Simulation summary

| Crystal | Case | Functional | Shortest Ir-S distance (center to ligand) [Å] | Longest Ir-S distance (center to ligand) [Å] | Smallest S-Ir-S angle [degrees] | Largest S-Ir-S angle [degrees] |
|---|---|---|---|---|---|---|
| gaseous IrS3 | name: iridium trisulfide | ωB97X-D3(BJ) | 2.056 | 2.075 | 115 | 123 |